Computed values

a-InGaZnO₄ (cooling rate 270 K/ps), Zn atom (bonded to 4 O and 1 H; to 4 O without the defect; 1.93 Å from the defect) at an O vacancy holding one H (charge -1; as H on metal; the missing O was bonded to 2 In, 1 Ga and 1 Zn; nearest metals Ga at 1.8 Å, Zn at 1.9 Å, In at 2.3 Å, In at 3.5 Å and In at 3.6 Å) | HSE06 on r²SCAN geometries (remark: such values missed their lab check; a learned potential made the glass; metals trap two of the electrons, and in HSE06 such forms are almost never as stable as charge +1; includes a lasting rearrangement of the glass) | ⁶⁷Zn NMR quadrupolar coupling parameter C_Q 34.1 MHz